Q: What does DFT-HSE06 give for SrGeNb2O8 (C2/m, #12) ((001)-plane biaxial strain: -1%)?
A: The calculated band gap is 5.60 eV.

Task: estimate the DFT (LDA) result for CoNiCu (Imm2).
Answer: net moment 0.73 μB per atom